[DD-PBE0 on HSE06 geometries] hafnium dioxide (Pca2_1), (Ta_Hf + Zr_Hf) complex, charge -1, spin 1, about C1 symmetry, nucleus: Hf with 7 O at 2.05 to 2.23 Å, 3.42 Å from the atom with the most spin (remark: hardly checked against measurements for such a metal; the electron may be partly the host's own; the isotropic part lacks core polarization): ¹⁷⁷Hf isotropic hyperfine parameter a_iso = 9.30 MHz, axial part (A∥ − A_iso)/2 of the ¹⁷⁷Hf hyperfine tensor = 0.22 MHz